Computed values

PBEsol at r2SCAN's lattice run on θ-alumina in C2/m, #12, N_O-Si_Al, charge 0, at a 4-fold site of O, Cs symmetry finished: N–Si bond length at the defect = 1.679 angstrom
HSE06 run on rutile germanium dioxide, N_O-N_O, charge 0, spin 1, about C2h symmetry, nucleus: O with 3 Ge at 1.88 to 1.91 Å, 2.68 Å from the atom with the most spin, mean of 4 alike finished: Fermi contact hyperfine coupling a_iso of ¹⁷O = -4.27 MHz, anisotropic ¹⁷O hyperfine coupling constant b (A∥ = a + 2b) = -2.38 MHz, oxygen-17 quadrupole coupling constant (QCC) = 7.60 MHz, quadrupole asymmetry parameter = 0.10, net unpaired spin inside the atomic Voronoi polyhedron = 0.030 electrons, l = 0 projected spin population in the atom's PAW sphere = 0.001 electrons
PBEsol ΔSCF on HSE06 geometries run on SiO2 on Si(110), O atom (bonded to 1 Si at 1.61 Å and 1 As at 1.77 Å with an angle of 150°; bonded to the added As; 1.9 Å into the amorphous SiO2 from the interface) at a Si dangling bond (backed by two O and one Si) with As in place of the Si (charge 0; 1.5 Å into the amorphous SiO2 from the interface) in a stack (remark: atoms' shifts narrowly missed their lab check; one small model of the interface) finished: O 1s core-level shift with respect to the mean binding energy in the interior of a-SiO2 without the defect = -1.25 eV, initial-state part of ΔEB(O 1s) w.r.t. the mean EB of interior sites in amorphous SiO2 with the defect absent = -0.06 eV, ΔBE(O 1s), final-state component, w.r.t. avg. BE inside defect-free a-SiO2 = -1.19 eV
r²SCAN run on cubic copper in Fm-3m, #225, V-N pair (V on Cu's site and interstitial N), 108-site supercell, 3.04 Å apart, sharing 3 host neighbours, N beside 6 Cu finished: change in relaxation volume upon pair formation = -0.2 Å3, max. displacement of a matrix atom = 0.18 angstrom, Bader charge on V = 1.02 e, d_min(V-Cu) = 2.54 angstrom, displacement of V from the ideal lattice site = 0.03 angstrom, Bader charge on N = -1.21 e
ωB97X-D3(BJ) run on gas-phase ligand-exchange reaction MoF6 + GeH4 → MoHF5 + GeH3F finished: new Mo–H bond length in the first product = 1.65 angstrom, MBO(Mo–H) for the new bond in the first product = 0.92, net atomic charge of Mo in the first product by Hirshfeld partitioning = 1.06 e, r_Ge–F (new bond in product 2) = 1.75 angstrom, Mayer bond order of the new Ge-F bond in the second product = 0.92, net charge on Ge in the second product from Hirshfeld population analysis = 0.41 e
HSE06 on r2SCAN geometries run on amorphous ternary oxide containing indium and zinc in a mole ratio of 1 to 5, O atom (bonded to 2 In and 1 Zn; to 3 In and 1 Zn without the defect; 3.02 Å from the defect) at an O vacancy (charge 0; the missing O was bonded to 1 In and 3 Zn; nearest metals Zn at 1.6 Å, Zn at 2.1 Å, Zn at 2.3 Å, In at 2.6 Å and Zn at 3.3 Å) (remark: such values missed their lab check; a learned potential made the glass) finished: nuclear quadrupole coupling constant C_Q of ¹⁷O = 4.08 MHz
transition-state theory on RPBE with PBEsol's prefactor run on isolated Al adatom at the A step of stepped Ti(0001) (square microfacet) (remark: the same calculation in r2SCAN+rVV10 missed its lab check on barriers) finished: single-path rate of adatom descent at the step via the hopping mechanism at 25 °C = 3.6e-06 s⁻¹, single-path rate of adatom descent at the step via the hopping mechanism at 100 °C = 0.017 s⁻¹, single-path rate of adatom descent at the step via the hopping mechanism at 250 °C = 270 s⁻¹, single-path rate of adatom descent at the step via the hopping mechanism at 400 °C = 57000 s⁻¹
r2SCAN+rVV10 run on shorted metal-ferroelectric-metal structure of Pca2_1 ZrO2(111) with Ru(0001) as top and bottom electrodes, 6 cation planes thick, hcp Ru strained to fit the film, abrupt single-domain model, polarization counted from cubic fluorite, with 1/2 F added for each outermost cation at its top interface, polarized toward the top interface (remark: not checked against measurements; rough, as the potential in the film isn't linear; the film became distorted at an interface) finished: Ez in the film (+z along the out-of-plane polarization) = 1.5 MV/cm
PBEsol on r2SCAN geometries run on orthorhombic zirconium disilicide in Cmcm, #63, Ir diffusion via vacancies, on Zr's site, paired with a vacancy of Zr, axes c < a < b (remark: not checked against measurements; an upper bound; activation energies built on it missed their lab check) finished: migration energy along [100] = 3.76 eV, upper limit of the migration energy within the (010) plane = 4.03 eV, E_saddle,max (solute hops) − E_min (solute–vacancy pair) = 1.98 eV
PBE0-D3(BJ)/SMD//B3LYP-D4 run on H3O⁺-mediated Ge–O bond hydrolysis in Ge(OH)3–OGe(OH)3 (GeO2 cluster model) in aqueous solution, 6 further explicit waters, etchant at 1 mol/L, associative path (remark: this method missed its lab check; probably too high, as the hydronium must stay beside the bond) finished: Gibbs free energy of the third intermediate (adduct) relative to the separated reactants at 25 °C = 38.9 kJ mol⁻¹, fourth transition-state free energy with respect to infinitely separated reactants (germanium–oxygen bond cleavage, 25 °C) = 41.9 kJ mol⁻¹, product-complex free energy at 25 °C, referenced to the free reactants = 9.6 kJ mol⁻¹
PBEsol run on 4-atom tin cluster adsorbed on the α-cristobalite SiO2(101) surface bearing 2.4 trimethylsiloxy and 2.4 OH groups per nm², lowest form found, unreacted with the surface (remark: the same calculation in r2SCAN+rVV10 missed its lab check; an atom lies within the surface; may include a change of the surface itself; includes the cost of raising sunken adatoms to the surface) finished: ΔE for detaching one adatom to infinite separation on the surface = 3.36 eV
r2SCAN+rVV10 run on clean Ir(111) surface, band of the antisymmetric C-H stretch of CH2 bonded to two Ir (one mode per cell) at the reacting site after the step Me* → CH2* + H* (earlier: Me is adsorbed alone), 1.0 nm² cell (remark: not checked against measurements; other bonds also changed, which the equation doesn't show; the product may have lower forms) finished: out-of-plane IR intensity per cell = 0.0 km/mol
r2SCAN+rVV10 run on Pd_6/TiC(100) (clean surface), unreacted with the surface (remark: this method missed its lab check) finished: energy change on going from the flat-lying to the heaped or upright form = 0.37 eV
r2SCAN ΔSCF on HSE06 geometries run on all-amorphous HfO2-on-In3GaZn2O8 stack, In atom (bonded to 6 O at 2.03 to 2.36 Å; bonded to the added O; 0.9 Å into the amorphous In3GaZn2O8 from the interface) at interstitial O (charge -2; 0.7 Å into the amorphous HfO2 from the interface) in a stack (remark: atoms' shifts narrowly missed their lab check; one small model of the interface; includes a wider rearrangement of the stack) finished: In 3d core-level shift with respect to the mean binding energy in the interior of a-In3GaZn2O8 without the defect = -0.83 eV
HSE06 on r2SCAN geometries run on amorphous phase of In-Ga-Zn-O with 1:2:1 cation stoichiometry, O atom (bonded to 2 Ga and 1 Zn at 1.81 to 1.95 Å), defect-free, quenched sample 6 (remark: such values missed their lab check; a learned potential made the glass) finished: nuclear quadrupole coupling constant C_Q of ¹⁷O = 5.09 MHz
r2SCAN+rVV10 run on otherwise H-saturated Ge(110), reaction PH2* + H* → PH* + H2(g) (elimination from an adsorbed fragment; the group's H leaves with the other site's H) at two bonded surface atoms (Ge-PH2 and Ge-H), 1.36 nm² cell (remark: not checked against measurements) finished: reaction energy including product desorption, at the best site found = 1.54 eV
B3LYP-D4/C-PCM run on the aqueous cleavage of the Ge-H bond of Ge(GeH3)3-H (a cluster model of germanium) by HF2⁻ with NH4⁺, 3 further explicit waters, etchant at 1 mol/L, its parts already together, direct path with no adduct (remark: this method missed its lab check; ωB97M-V's barriers for Ge and SiGe are far above those from measured etch rates) finished: free energy rise between the two structures that determine the ωB97M-V barrier (25 °C) = 133.2 kJ mol⁻¹
PBEsol ΔSCF on r2SCAN+rVV10 geometries run on pristine C54 TiSi2(001), surface Ti atom (bonded to 8 Si, and to N of the adsorbate; 0.1 Å below the adsorbate-free surface's top heavy atom) beside intact adsorbed NH, coverage 0.64 per nm² (remark: its lab check passed, but had no case like this; the thin slab distorts; the surface is metastable, as it has a lower form) finished: Ti 2p3/2 core-level shift with respect to the substrate line = 0.44 eV
r2SCAN+rVV10 run on bare monoclinic ZrO2(-111), Br atom (in Br3Si; bonded to Si, and to Zr of the surface) of reacted SiBr4 (split into Br3Si (on O and Zr) and Br (on Zr)), coverage 0.75 per nm² (remark: other products may be lower) finished: d_Br-Si = 2.23 angstrom, adsorbate–surface Br–Zr bond length = 3.17 angstrom, Δz above the uppermost heavy atom of the adsorbate-free surface = 2.2 angstrom
r²SCAN run on interstitial Nb in amorphous Cu50Ta50, relaxed from the largest voids, mean over sites (remark: a learned potential made the glass) finished: q_Bader(Nb) at the lowest-barrier saddle point = 0.52 e, volume of the Bader basin of Nb at the easiest hop's saddle = 15.4 Å3, magnetic moment on Nb at the transition state for the lowest-energy-barrier hop = 0 μB, nearest-neighbour distance of Nb at the saddle point of the lowest-barrier hop = 2.44 angstrom
r²SCAN run on amorphous phase of In-Ga-Zn-O with 4:2:3 cation stoichiometry, In atom (bonded to 6 O; 3.94 Å from the defect) at an O vacancy with one H 3.5 Å away (charge -1; as H on metal; the missing O was bonded to 3 In and 1 Zn; the metals nearest to the vacant site are In at 1.9 Å, In at 2.2 Å, In at 2.2 Å, In at 2.4 Å and Zn at 2.9 Å) (remark: such values missed their lab check, which had only other elements; a learned potential made the glass; it may ionize in a larger cell; metals trap two of the electrons, and in HSE06 such forms are almost never as stable as charge +1) finished: ¹¹⁵In quadrupole coupling C_Q (eQV_zz/h) = -216 MHz, η (EFG) = 0.46
r2SCAN+rVV10//rev-vdW-DF2 run on CH2CCC* → CH2C* + C2* on Co/Si-terminated CoSi2(110) (remark: the same calculation in rev-vdW-DF2 missed its lab check; the barrier may be too low, as DFT didn't follow the whole path) finished: activation energy (Ea) relative to the adsorbed reactant state = 1.70 eV
r2SCAN+rVV10 run on V_O near the Al2O3/Al0.25Ga0.75N(0001) interface, 4.8 Å into the amorphous Al2O3 from interface 1, the Ga face, (0001), of Al0.25Ga0.75N against Al2O3, total charge 0, reaction: the O vacancy + H2 → 2 H on its cations (remark: one path at one site in one model; not checked against measurements) finished: forward activation energy = 0.72 eV
r2SCAN-D4//ωB97X-D3(BJ) run on the gas-phase dissociative ionization e⁻ + MnCp(CO)(SMe2) → MnCp(CO)⁺ + Me2S + 2 e⁻ (remark: not checked against measurements) finished: reaction threshold energy from thermochemistry at 0 K = 7.51 eV